First-principles data

Formula & System & Functional & Remark & Thermochemical threshold at 0 K [eV] \\
\hline
electron-induced loss of a singly charged fluorine cation from gas-phase SnF$_{4}$(C$_{2}$H$_{4}$) leaving neutral SnF$_{3}$(C$_{2}$H$_{4}$) and 2 free electrons & - & ωB97M-V//ωB97X-D3(BJ) & not checked against measurements & 22.03 \\
gas-phase dissociative ionization e⁻ + Rh(EtCp) → Rh + EtCp⁺ + 2 e⁻ & - & ωB97M-V//ωB97X-D3(BJ) & not checked against measurements; a ground state's spin is unsure; an atom's spin-orbit lowering may be too small & 11.15 \\
gas-phase dissociative ionization e⁻ + InF3(py) → InF3⁺ + pyridine + 2 e⁻ & py: pyridine & ωB97M-V//ωB97X-D3(BJ) & not checked against measurements & 14.53 \\
the gas-phase ion-pair formation e⁻ + SnH2(OH)2 → SnH(OH)2⁺ + H⁻ + e⁻ & - & B2GP-PLYP-D3(BJ)//ωB97X-D3(BJ) & not checked against measurements & 10.13 \\
electron-induced loss of a singly charged oxygen cation from gas-phase GaOF leaving neutral GaF and 2 free electrons & - & r2SCAN-D4//ωB97X-D3(BJ) & not checked against measurements & 16.68 \\
H-atom loss on electron ionization of gaseous AsHI (products: AsI⁺ + H + 2 e⁻) & - & B2GP-PLYP-D3(BJ)//ωB97X-D3(BJ) & not checked against measurements & 11.01 \\
gas-phase dissociative ionization e⁻ + Sn(vinyl)2 → Sn(vinyl)⁺ + C2H3 + 2 e⁻ & - & r2SCAN-D4//ωB97X-D3(BJ) & not checked against measurements & 9.40 \\
gas-phase dissociative ionization e⁻ + MoCpCl → MoCl⁺ + Cp + 2 e⁻ & - & ωB97M-V//ωB97X-D3(BJ) & not checked against measurements & 11.83 \\
neutral F loss channel in DEA to gaseous SnF$_{4}$(CO) leaving SnF$_{3}$(CO)⁻ as a loosely bound complex & - & ωB97M-V//ωB97X-D3(BJ) & not checked against measurements & 0.48 \\
dissociative attachment process e + MnI$_{2}$ → I⁻ + MnI in the gas phase & - & r2SCAN-D4//ωB97X-D3(BJ) & not checked against measurements & 0.24 \\
gas-phase dissociative ionization e⁻ + PhOMe → OPh + CH3⁺ + 2 e⁻ & parent molecule: anisole & CCSD(T)//ωB97X-D3(BJ) & - & 12.57 \\
the gas-phase dissociative ionization e⁻ + IrCl(NH2) → IrCl⁺ + NH2 + 2 e⁻ & - & PBE0-D3(BJ)//ωB97X-D3(BJ) & not checked against measurements; a ground state's spin is unsure & 12.43 \\
gas-phase ion-pair formation e⁻ + InCl3(thf) → InCl3⁻ + THF⁺ + e⁻ & thf: tetrahydrofuran & ωB97M-V//ωB97X-D3(BJ) & not checked against measurements & 7.99 \\
gas-phase dissociative ionization e⁻ + TaCl3(OtBu) → TaCl3 + OtBu⁺ (rearranged) + 2 e⁻ & - & ωB97M-V//ωB97X-D3(BJ) & not checked against measurements; a ground state's spin is unsure; spin-contaminated & 10.44 \\
electron-induced loss of a singly charged chlorine cation from gas-phase SbF$_{2}$Cl leaving neutral SbF$_{2}$ and 2 free electrons & - & ωB97M-V//ωB97X-D3(BJ) & not checked against measurements & 16.59 \\
polar dissociation of an isolated VI$_{2}$ molecule to VI⁺ and I⁻ by electron impact & - & r2SCAN-D4//ωB97X-D3(BJ) & not checked against measurements & 7.57 \\